(Si2Ga)≡N• dangling bond near the Si3N4/polar GaN interfaces, 1.3 Å into the amorphous Si3N4 from interface 1, the Ga face, (0001), of GaN against Si3N4, total charge 0, reaction: N-H + H′2 → N-H′ + HH′
functional: r²SCAN+rVV10
remark: one path at one site in one model; an end point may not be fully relaxed; the path dips below its end; not checked against measurements
reaction energy: 0.00 eV

brookite SnO2, stress-free, space group Pbca
functional: r²SCAN+rVV10
remark: not checked against measurements; the brookite cell's phonons weren't tested
length of the shortest cell axis: 5.471 Å
intermediate unit-cell dimension: 5.730 Å
max(a, b, c): 9.614 Å
V per formula unit: 37.67 Å³
maximum ionic displacement relative to the ideal sites: 0.08 Å

the Σ17 (223)[1-10] symmetric tilt grain boundary in bcc Ta
functional: r²SCAN + Landauer transport
remark: this method missed its lab check; may depend on the cell's size; may not be converged
resistance-area product: 0.601 fΩ m²
R̄: 50.8 %
area-normalised Landauer conductance, G/A: 0.8461 ×10¹⁵ S/m²

amorphous InGaZnO4 (cooled at 3 K/ps), Ga atom (neighbours O at 1.79, 1.80 and 1.85 Å; H at 1.68 Å; nearest metal Zn at 2.96 Å; 1.64 Å from the defect) at an O vacancy holding one H (charge +1; as H on metal; the missing O was bonded to 2 In, 1 Ga and 1 Zn; nearest metals Ga at 1.6 Å, Zn at 2.0 Å, In at 2.2 Å, In at 2.6 Å and Zn at 3.3 Å)
functional: DFT (r2SCAN)
remark: not checked against measurements; a learned potential made the glass; without the cell's charged background, about 0.2 eV higher per unit of positive charge; with the core hole its sign may differ
Ga 1s binding energy shift in the initial-state approximation, relative to the Ga mean in the pristine film: 0.57 eV
ΔE_B(Ga 1s, initial state) with respect to the same site in the defect-free cell: 0.76 eV